Calculated properties

Formula	Space group	System	Theory	Result
CaHfPt<sub>2</sub>Al	I-4m2	-	mBEEF	electronic density of states near the Fermi level (within about 0.2 eV) 0.629 states/eV per atom
Zr<sub>3</sub>Se<sub>2</sub>	I4/mmm	-	HISS	electronic density of states near the Fermi level (within about 0.2 eV) 0.263 states/eV per atom
Pt<sub>3</sub>Zn<sub>5</sub>	Cmmm	-	HSE06 hybrid DFT	electronic density of states near the Fermi level (within about 0.2 eV) 0.200 states/eV per atom
AgCu2	I4/mmm	-	HSE06 hybrid DFT	electronic density of states near the Fermi level (within about 0.2 eV) 0.228 states/eV per atom
CaZnAg4	F-43m	on the lattice of CaMgAg4	DFT-LDA	electronic density of states near the Fermi level (within about 0.2 eV) 0.517 states/eV per atom
ordered LaHg<sub>0.75</sub>Zn<sub>0.25</sub>	P4/mmm	at 8 gigapascals	r2SCAN meta-GGA	electronic density of states near the Fermi level (within about 0.2 eV) 0.866 states/eV per atom
InAuSb<sub>2</sub>	P-4m2	using the InGaSb<sub>2</sub> cell parameters	HSE06 hybrid DFT	electronic density of states near the Fermi level (within about 0.2 eV) 0.467 states/eV per atom
Ta2CuPdAl2	C2/m	-	HSE03	electronic density of states near the Fermi level (within about 0.2 eV) 0.515 states/eV per atom
ZrNbMoRu	F-43m	-	TM	electronic density of states near the Fermi level (within about 0.2 eV) 0.816 states/eV per atom; mean Fermi speed 4.043 10⁵ m/s
Sn<sub>3</sub>Se<sub>4</sub>	C2/m	-	BEEF-vdW	electronic density of states near the Fermi level (within about 0.2 eV) 0.411 states/eV per atom
Ru<sub>2</sub>PtNi	Cmmm	biaxial ε<sub>∥</sub> = +1.6%, (100) plane	r2SCAN meta-GGA	electronic density of states near the Fermi level (within about 0.2 eV) 1.438 states/eV per atom; mean Fermi speed 3.656 10⁵ m/s; Drude ħω_p (rms average over x, y and z) 7.548 eV; ⟨ρλ⟩ (orientational average) 4.259 10⁻¹⁶ Ω m²; strain energy E<sub>s</sub> 9.082 meV atom⁻¹; average of the two in-plane principal stresses (tension taken as positive) 6.711 GPa
Ta<sub>2</sub>NbGe<sub>2</sub>	P4/mbm	-	DFT (PBEsol)	electronic density of states near the Fermi level (within about 0.2 eV) 0.561 states/eV per atom; modulus of rigidity (Hill average) 94.72 GPa; VRH-averaged elastic modulus E 245.5 GPa; stiffness matrix element C11 296.2 GPa; stiffness matrix element C12 154.8 GPa; stiffness matrix element C13 155.9 GPa